First-principles data

At the r2SCAN+rVV10 level, the (0001) surface of K3Li5Bi2 in P-3m1 shows an electron work function of 2.0 eV.
At the G₀W₀@r2SCAN level, chalcopyrite ZnGeP<sub>2</sub> shows a calculated difference between the direct and fundamental G0W0 band gaps without excitonic effects of 0.11 eV.
At the r2SCAN+rVV10, against HSE06's band edges level, a hydrogen interstitial defect (H<sub>i</sub>) in tetragonal MgCd<sub>3</sub>Te<sub>4</sub> in I-42m, No. 121 shows a position of the defect's donor level below E<sub>CBM</sub> of 0.80 eV, an acceptor transition level relative to the valence band maximum of 1.21 eV, an ionization energy of the deepest defect level, measured from the nearer band edge of 0.80 eV and an E<sub>f</sub>(H_i⁺, E<sub>F</sub> = E<sub>VBM</sub>) of 0.93 eV.
According to HSE06, CsCl-type CsI in Pm-3m, No. 221 has a calculated minimum vertical gap between the valence and conduction bands of 5.05 eV. Measurements on it find a band gap of 6.0 eV (approximate, undoped).
At the HSE06 level, CaAg3Nb11O30 in R3 shows a calculated bandgap energy of 2.7 eV.
According to r2SCAN, the orthorhombic TaMnSi(101) surface in Pnma, No. 62 has an electron work function of 4.3 eV.
At the r2SCAN level, monoclinic TlV<sub>8</sub>Se<sub>14</sub>S<sub>2</sub> in P2/m, No. 10 shows a V/N of 26 Å3/atom.
According to r2SCAN+rVV10, trigonal RuGe<sub>20</sub>Te<sub>2</sub> in P-3m1, No. 164 has a bulk modulus B<sub>0</sub> of 75 GPa.
At the HSE06, as a correction to r2SCAN level, the monoclinic Ba<sub>4</sub>Sr<sub>3</sub>O<sub>2</sub>(O<sub>2</sub>)<sub>5</sub>(100) surface in C2/c, No. 15 shows an ionisation energy (IE) of the most stable crystal face calculated with HSE06 of 2.48 eV and a depth of the HSE06 conduction band minimum below the vacuum level of -1.18 eV.
According to r2SCAN, monoclinic Ga<sub>2</sub>AlTaSb<sub>2</sub>O<sub>12</sub> in P2/c, No. 13 has a total magnetic moment per atom of 0.0 μB per atom.
At the r2SCAN+rVV10 level, the triclinic Li<sub>2</sub>Mo<sub>3</sub>Te<sub>4</sub>(110) surface in P-1, No. 2 shows a surface formation energy of 0.5 J m-2.
At the r2SCAN+rVV10 level, orthorhombic Be<sub>2</sub>GeSiAs<sub>4</sub> in P222<sub>1</sub>, No. 17 shows a V/N of 19 Å3/atom.
According to r2SCAN+U+rVV10, tetragonal Co<sub>3</sub>Mn<sub>4</sub>O<sub>14</sub> in P4<sub>2</sub>/mnm, No. 136 has a formation energy from the elements of -1.4 eV per atom.
At the r2SCAN level, rhombohedral Cs<sub>4</sub>Rb<sub>8</sub>Cu<sub>12</sub>V<sub>7</sub>SbO<sub>32</sub> in R3m, No. 160 shows a shear modulus μ of 13 GPa and a Young modulus of 33 GPa.
According to PBEsol, cubic Mo<sub>3</sub>Sb in Pm-3n, No. 223 has a shear modulus μ of 102 GPa and a Young modulus of 267 GPa.
At the r2SCAN level, orthorhombic CuVS<sub>3</sub> in Pnma, No. 62 shows a formation energy from the elements of -0.7 eV per atom.